Computed values

O vacancy with added N near the interface of orthorhombic Hf0.5Zr0.5O2(100) on amorphous SiO2, 0.3 Å into the orthorhombic Hf0.5Zr0.5O2 from interface 1 by r²SCAN (remark: one site in one model; shallow levels aren't counted; includes a wider rearrangement of the stack) -> stable charge with the Fermi level at the VBM of orthorhombic Hf0.5Zr0.5O2 3 e, stable charge with the Fermi level at the CBM of orthorhombic Hf0.5Zr0.5O2 -1 e